## Sn3PtS7Se (Cm), N substituting for S (site 4 of 5), 1 in 14
vdW-DF-cx results
remark: doubtful: it includes the strain energy of another functional's geometry
energy of substitution: 2.64 eV

## LiBaBiI6 (#149)
DFT-r2SCAN results
incompressibility: 17 GPa